First-principles data

rev-vdW-DF2 predicts that a freestanding sheet of GeSb2Se2Te2 in R3m (1 layer) has a calculated band gap of 0.6 eV.
mBJ gives Ca12N4As3P in Pm a calculated band gap of 1.7 eV.
DFT (PBEsol) gives GeCSi6 in P-42m a calculated band gap of 0.0 eV.
DFT-LDA gives the (001) surface plane of RhSn in P213 (7.6 Å film) a calculated band gap of 0.0 eV.
rev-vdW-DF2 predicts that the (010) surface plane of NbW2Mo in Imm2 (9.1 Å film) has a calculated band gap of 0.0 eV.
PBE+D3 predicts that BiSb3STe5 in Cm has a calculated band gap of 0.0 eV.
DFT (PBEsol) predicts that a freestanding sheet of In5GaSe6 has a calculated band gap of 1.4 eV.
DFT (PBE) predicts that wurtzite aluminum nitride in P63mc has a calculated band gap of 4.0 eV. When it is measured, the band gap is 6.2 eV (adamantine, 300 K).